Computed values

Compound & Symmetry & Case & Theory & Calculated energy gap [eV] & measured \\
\hline
ordered Si0.5Sn0.5 & P63/mmc & (11-20) surface, 5.7 Å thick layer & DFT (PBEsol) & 0.0 & - \\
W2MoS5Se & Cm & - & HSEsol & 1.5 & - \\
Mg2CdO3 & Immm & (010) surface, 6.7 Å film & PBE0@PBE & 3.9 & - \\
ordered Ga0.2Al0.8As & Imm2 & (100) surface, 4.1 Å thick layer & DFT (PBEsol) & 1.9 & - \\
Bi3 S1 Sb1 Te5 & P1 & - & PBE+D3(BJ) & 0.3 & - \\
InAlCTe & R3m & (11-20) surface, 3.9 Å film & DFT (PBE) & 1.4 & - \\
Al1 In1 O3 & C2/m & - & HSE06@PBE & 4.0 & - \\
ordered ZnSe0.5S0.5 & P-4m2 & - & HSE06@PBE & 2.7 & - \\
Rb2 S1 & - & thin film exposing the (111) face, approx. thickness 9 Å, Cs instead of the outermost Rb & HSE06@PBE & 2.4 & - \\
Mg2ZnCd3O6 & Cm & - & HSE06@PBE & 2.2 & - \\
ordered Al0.75In0.25N & Cm & (010) surface, 4.8 Å thick layer & HSE06 hybrid DFT & 2.2 & - \\
α-cristobalite SiO2 & P41212 & (100) surface, 5.0 Å thick layer & HSE06 hybrid DFT & 7.5 & bulk SiO2 (phase not stated): band gap 9.0 eV (indirect) \\
Ge1 In1 O7 Sc1 Si1 & P1 & - & r2SCAN meta-GGA & 4.0 & - \\
Ga1 Nb1 Si2 & P21 & (001) surface, 10.0 Å thick layer & DFT (PBEsol) & 0.0 & - \\
Re2 Sc1 Ta3 & Imm2 & - & DFT (PBE) & 0.0 & - \\
Cd4S2TeSe & Pm & - & DFT-LDA & 0.2 & - \\